Computed values

crystal; symmetry; system; method; lowest optical phonon at the zone centre (negative if imaginary) [cm⁻¹]
SiSeH2; P4/mmm; in the unit cell of SiTeH2; PET-OMAD-S (machine-learned potential); -278.9